Simulation summary

When the reaction P-O + HBr → P-Br + H-O of one molecule with one P-O bond in P2O5-SiO2 glass with an atomic ratio Si:P of 8:1 (model composition Si₃₂P₄O₇₄) (at one 1.58 Å bond picked for a low transition state and for a low product, with the attacked P bonded to 4 O, and the leaving O to 1 P and 1 Si at an angle of 143° to the bond, in the product) is calculated with r2SCAN+rVV10 (remark: the glass is a bond-switching model), the partial charge of the attacked phosphorus from Bader analysis is 3.33 e, the Bader charge of the leaving oxygen is -1.48 e, the atoms-in-molecules (AIM) net charge of the molecule's bromine is -0.38 e and the net atomic charge of the transferred H from Bader analysis is 0.68 e.

When the reaction P-O + HCl → P-Cl + H-O of one molecule with one P-O bond in BPSG oxide with atomic ratios B/Si = 3/14 and P/Si = 2/14 (simulation cell Si₂₈B₆P₄O₇₅) (at one 1.56 Å bond picked as typical, with the attacked P bonded to 4 O, and the leaving O to 1 P and 1 Si at an angle of 147° to the bond, before the molecule comes) is calculated with r2SCAN+rVV10 (remark: the glass is a bond-switching model), the partial charge of the attacked phosphorus from Bader analysis is 3.77 e and the Bader charge of the leaving oxygen is -1.61 e.